Simulation summary

Q: What does r²SCAN give for Ni2PI (space group Cm) (+3.6% biaxial strain in the (001) plane)?
A: The calculated band gap is 0.00 eV.

Task: estimate the SCAN result for TiSiC$_{2}$ (space group P3m1).
Answer: calculated band gap 1.24 eV